Simulation summary

* rutile VO<sub>2</sub> (P4<sub>2</sub>/mnm, no. 136), -2.4% biaxial strain in the (110) plane: LDA magnetic moment per atom 0.28 μB per atom
* WMn (R-3m, no. 166): GGA-PBE (remark: not the ground state) magnetic moment per atom 0.75 μB per atom
* Na<sub>2</sub>Fe<sub>2</sub>F<sub>7</sub> (Imm2, no. 44): r²SCAN magnetic moment per atom 0.05 μB per atom; vs measured: Na2Fe2F7 (phase not stated): saturation moment per atom 0.0682 μB (spontaneous moment, extrapolated to 0 K, magnetisation)
* MnCa<sub>4</sub>S<sub>5</sub> (P-6m2, no. 187): GGA-PBE magnetic moment per atom 0.50 μB per atom
* NaLiFeF4 (Imma): r²SCAN magnetic moment per atom 0.57 μB per atom
* Mn<sub>3</sub>Al (I4/mmm, no. 139), +2% biaxial strain in the (001) plane, other dimensions held: optB86b-vdW magnetic moment per atom 0.35 μB per atom
* CsNi<sub>2</sub>F<sub>7</sub> (Cmmm, no. 65): r²SCAN magnetic moment per atom 0.00 μB per atom
* CaMnSi (P4/nmm, no. 129), +1.5% uniaxial strain along [001]: revPBE magnetic moment per atom 0.72 μB per atom